DFT results

Co₄Rh₅ (I4/mmm) by r2SCAN+SOC => magnetic anisotropy constant -0.89 MJ/m³, magnetic anisotropy energy -0.16 meV per magnetic atom
V₆NiRu₅ (Imm2) by r²SCAN => calculated band gap 0.00 eV